First-principles data

PtZnGa [Cm, No. 8] was studied in r²SCAN, where its permittivity at 633 nm (ε1) equals -15 and its permittivity at 633 nm (ε2) equals 10. AuGeSi [Amm2, No. 38] was studied in r²SCAN, where its bulk modulus equals 73 GPa. SrRhPdBi2 [P21/m, No. 11] was studied in r2SCAN+rVV10, where its mean Bader charge (Sr) equals 1.43 e, its mean Bader charge (Rh) equals -0.68 e, its mean Bader charge (Pd) equals -0.74 e and its mean Bader charge (Bi) equals -0.01 e. CuAg2 [I4/mmm, No. 139] was studied in r²SCAN, where its electrons per atom (filled shells, Cu 3d) equals 9.8, its band centre from the Fermi level (filled shells, Cu 3d) equals -2.70 eV, its electrons per atom (filled shells, Ag 4d) equals 9.9 and its band centre from the Fermi level (filled shells, Ag 4d) equals -4.90 eV. Pb4O(PO4)2 [P21/c, No. 14] was studied in r²SCAN, where its electrons per atom (filled shells, Pb 6s) equals 1.8, its band centre from the valence band top (filled shells, Pb 6s) equals -5.26 eV, its electrons per atom (filled shells, Pb 6p) equals 1.0, its band centre from the valence band top (filled shells, Pb 6p) equals -3.02 eV, its electrons per atom (filled shells, P 3p) equals 1.1 and its band centre from the valence band top (filled shells, P 3p) equals -5.07 eV. Within r2SCAN+rVV10, BaIrSb [P213] is found to have an interband ε2 (3 eV) of 8.4 and an interband ε2 (5 eV) of 6.4. Within r²SCAN, Sc2GeTe [P63/mmc, No. 194] is found to have a bulk modulus of 73 GPa. Within r2SCAN+rVV10, InAl2SnSe6 [C2/c, No. 15] is found to have a volume of 25.4 Å³/atom. Within r²SCAN, Mg3PN [Pnma, No. 62] is found to have an energy above hull of 0.0 meV/atom, a cohesive energy of 3.55 eV/atom and a density of 2.72 g/cm³. Within HSE, TiV3Sb2(PO4)6 [P1, No. 1] is found to have a sizes of the largest moments within atomic spheres (V) of 1.54 μB and a sizes of the largest moments within atomic spheres (Ti) of 0.71 μB. Within r²SCAN, LiTiVSe4 [Cm, No. 8] is found to have a states at the Fermi level of 0.088 per eV per atom. Within r²SCAN, Rh3PdZn4 [I4/mmm] is found to have an electrons per atom (filled shells, Rh 4d) of 8.8, a band centre from the Fermi level (filled shells, Rh 4d) of -1.93 eV, an electrons per atom (filled shells, Pd 4d) of 9.5, a band centre from the Fermi level (filled shells, Pd 4d) of -3.02 eV, an electrons per atom (filled shells, Zn 3d) of 10 and a band centre from the Fermi level (filled shells, Zn 3d) of -6.83 eV.